DFT results

Task: estimate the r²SCAN+rVV10 on rescaled r²SCAN geometries result for He at a vacancy trap on the Al sublattice of ruthenium monoaluminide (Pm-3m, no. 221) (7 Al and 7 Ru around He, with one Ru hop giving V_Ru + Ru_Al) (remark: not checked against measurements; the lone vacancy reconstructs, with one Ru atom moved from its own site to a site of Al).
Answer: binding energy of interstitial He to the vacancy (positive if they attract, without zero-point energy) 3.03 eV and binding energy of interstitial He to the vacancy (positive if they attract, with zero-point energy from r2SCAN) 3.05 eV